According to RPBE at r2SCAN's lattice, a nitrogen self-interstitial paired with a scandium substitutional on gallium (Nᵢ–Sc_{Ga}) in wurtzite GaN (charge +2, Cs symmetry, local vibrational mode: the 2nd highest of 3, in a phonon gap) (remark: its lab check passed, but had no case like this) has a harmonic wavenumber of 462 cm-1.

At the B3LYP-D4/C-PCM level, the aqueous cleavage of the Si-Si bond of SiH2-Si on an edge of a ten-atom cage cut from silicon and capped with H, as on a (100) face (a cluster model of silicon) by acid hydrolysis with H3O⁺ (3 additional explicit water molecules, 1 M etchant, direct pathway without adduct formation) (remark: this method missed its lab check; probably too high, as the hydronium must stay beside the bond) shows a Gibbs energy rise at 25 °C (between the two points that set ωB97M-V's barrier) of 191.6 kJ/mol.

According to HSE06 on r2SCAN+rVV10 geometries, CuYP₂Se₆ monolayer, CuInP₂S₆ structure type (uniform P reversal, clamped lattice) (remark: not checked against measurements; not at this method's own saddle) has a switching barrier of 40.81 meV per 10-atom cell.

According to ωB97M-V/C-PCM//B3LYP-D4, the oxidation of the Si–Si bond in the silicon cluster model SiH(SiH₃)₂-SiH₃ by HO₂⁻ in aqueous solution (explicit solvation by 2 extra waters, 1 molar etchant, oxidation in more than one elementary step) (remark: this method missed its lab check) has a Gibbs energy barrier at 25 °C (largest rise from the reactants or any minimum reached first) of 44.1 kJ/mol and a log10 of the Eyring rate per bond in s⁻¹ (25 °C, 1 mol/L of etchant) of 5.1.